First-principles data

Q: What does r2SCAN+U give for BaMoF$_{7}$ (barium molybdenum fluoride) [P2$_{1}$/c]?
A: The avg. Bader vol. (Ba) is 24.6 Å^3, the avg. Bader vol. (Mo) is 8.9 Å^3 and the avg. Bader vol. (F) is 14.8 Å^3.

Q: What does DFT-r2SCAN give for LaY$_{2}$Cu$_{4}$Ge$_{4}$ (lanthanum yttrium copper germanide) [Immm]?
A: The volume per atom is 18 Å³/atom.

Task: estimate the DFT-r2SCAN result for AgAlCr$_{4}$Se$_{8}$ (silver aluminum chromium selenide) [F-43m].
Answer: main component V$_{zz}$ of the EFG tensor at Ag 0.00 ×10²¹ V/m², main component V$_{zz}$ of the EFG tensor at Al 0.00 ×10²¹ V/m², main component V$_{zz}$ of the EFG tensor at Cr -0.87 ×10²¹ V/m², (V$_{xx}$ − V$_{yy}$)/V$_{zz}$ at the Cr site 0.00, magnitude of the Cr quadrupole coupling constant 3.16 MHz and max. NQR freq. (Cr) 1.58 MHz

Q: What does DFT-r2SCAN give for V$_{4}$SnGeC$_{2}$ [P-6m2]?
A: The mean net atomic charge of V from Bader analysis is 1.26 e, the mean net atomic charge of Sn from Bader analysis is -0.61 e, the mean net atomic charge of Ge from Bader analysis is -0.80 e and the mean net atomic charge of C from Bader analysis is -1.81 e.

Task: estimate the DFT-r2SCAN result for ScGaAl$_{6}$ intermetallic [Cmmm].
Answer: main component V$_{zz}$ of the EFG tensor at Sc 1.25 ×10²¹ V/m², (V$_{xx}$ − V$_{yy}$)/V$_{zz}$ at the Sc site 0.73, magnitude of the Sc quadrupole coupling constant 6.66 MHz, max. NQR freq. (Sc) 1.35 MHz, main component V$_{zz}$ of the EFG tensor at Ga -4.71 ×10²¹ V/m² and (V$_{xx}$ − V$_{yy}$)/V$_{zz}$ at the Ga site 0.18

Q: What does DFT-r2SCAN give for TiTaNi intermetallic [Fddd]?
A: The saturation magnetization is 0.055 T and the spin polarization at E$_{F}$ is -10 %.

Task: estimate the DFT-r2SCAN result for Pt$_{2}$RhGa intermetallic [P4/mmm].
Answer: occupation n_4p per Ga atom 2.1 and gallium 4p band centre (filled states only, Fermi level at zero) -4.62 eV

Q: What does DFT-r2SCAN give for TlSc(CO3)2 [C2/c]?
A: The electron effective mass m* is 1.50 m_e.